Computed values

[r2SCAN+rVV10] Bi3La6As2Te (C2/m): electric field gradient Vzz at As = -1.01 ×10²¹ V/m², ηQ(As) = 0.23, As quadrupolar coupling magnitude = 7.58 MHz, highest zero-field quadrupole resonance frequency of the As nuclei = 3.82 MHz, electric field gradient Vzz at Te = -2.43 ×10²¹ V/m², ηQ(Te) = 0.29
[r²SCAN] HfNb2Cr8Al (R3m): electric field gradient Vzz at Hf = -5.26 ×10²¹ V/m², ηQ(Hf) = 0.00, Hf quadrupolar coupling magnitude = 428 MHz, highest zero-field quadrupole resonance frequency of the Hf nuclei = 91.8 MHz, electric field gradient Vzz at Al = -0.19 ×10²¹ V/m², ηQ(Al) = 0.00
[r²SCAN] Sc5Ni (C2/m): electric field gradient Vzz at Ni = 3.00 ×10²¹ V/m², ηQ(Ni) = 0.66, Ni quadrupolar coupling magnitude = 11.8 MHz, highest zero-field quadrupole resonance frequency of the Ni nuclei = 6.30 MHz
[r²SCAN] GaCo5Mg2B2 (P4/mbm): electric field gradient Vzz at Mg = -0.47 ×10²¹ V/m², ηQ(Mg) = 0.84, Mg quadrupolar coupling magnitude = 2.28 MHz, highest zero-field quadrupole resonance frequency of the Mg nuclei = 0.618 MHz, electric field gradient Vzz at Ga = 3.72 ×10²¹ V/m², ηQ(Ga) = 0.00